[r²SCAN+rVV10] KSiHS [Pnma], (100) surface: specific surface energy = 0.51 J/m2
[DFT-PBE] Heusler YCu2In [Fm-3m], (100) surface: specific surface energy = 1.21 J/m2
[DFT-r2SCAN] LaIrSi3 [I4mm], (100) surface: specific surface energy = 1.30 J/m2
[HSE (25% exact exchange in Si, 33% in Ge) defect energies with mass action] Si with 47% Ge, doped with 10^19.5 cm⁻³ Ga, grown at 900 °C (remark: in holes, at the solubility limit): doping limit in cm⁻³ (log10) = 20.24
[DFT-r2SCAN] Cs2Zr11NbTe8 [Cmmm, #65]: computed VBM–CBM gap = 0.00 eV
[DFT-r2SCAN] TmNi4Au [F-43m, #216] (remark: 4f moments left out; the magnetic order is undecided): magnetic moment = 0.22 μ_B/atom
[DFT-r2SCAN] TlV6S8 [P-3, #147]: magnetic moment = 0.00 μ_B/atom
[DFT-r2SCAN] Li2SrSnS4 [I-42m, #121]: r2SCAN electronic dielectric constant = 4.71